We ran r2SCAN+SOC on monoclinic Hf₄SiC₂ (space group No. 11) and found that its density of states within about 0.4 eV of the Fermi level is 0.370 states/eV per atom.
When a neutral vanadium monovacancy (v_{V}) in triclinic V₂Ni₁₃ (space group No. 2) (supercell size: 30 atoms) is calculated with vdW-DF2, the density of states within about 0.4 eV of the Fermi level is 1.512 states/eV per atom, the spin polarisation near the Fermi level is -7.43 %, the net spin moment of the cell is 2.165 μB and the largest spin moment on one atom is 0.208 μB.
We ran DFT (PBEsol) on a neutral Pd vacancy in BaPd2Ga (space group Pmmn) (32-atom cell) and found that its density of states within about 0.4 eV of the Fermi level is 0.403 states/eV per atom.
When zinc at the gallium position (Zn_{Ga}) in hexagonal Zr₄GaC₂P (space group No. 187) (substituted fraction x = 1/4) is calculated with r2SCAN meta-GGA, the density of states within about 0.4 eV of the Fermi level is 0.392 states/eV per atom.
We ran r2SCAN+rVV10 on tetragonal Y₂Co₄GaGe₃ (space group No. 115) and found that its density of states within about 0.4 eV of the Fermi level is 0.723 states/eV per atom.
We ran r2SCAN meta-GGA on a neutral Mg interstitial in Mg5Al9 (space group R-3m) (56-atom cell) and found that its density of states within about 0.4 eV of the Fermi level is 0.372 states/eV per atom.
When rhodium at the platinum position (Rh_{Pt}) in fct CoPt (substituted fraction x = 1/16) is calculated with DFT (PBEsol), the density of states within about 0.4 eV of the Fermi level is 1.183 states/eV per atom, the spin polarisation near the Fermi level is -50.39 %, the net spin moment of the cell is 36.06 μB and the largest spin moment on one atom is 1.878 μB.
We ran DFT (PBEsol) on a neutral nickel antisite on the manganese site (Ni_{Mn}) in cubic MnNi₂Zn (space group No. 225) (supercell size: 32 atoms) and found that its density of states within about 0.4 eV of the Fermi level is 0.638 states/eV per atom, its spin polarisation near the Fermi level is -21.37 %, its net spin moment of the cell is 30.81 μB and its largest spin moment on one atom is 3.282 μB.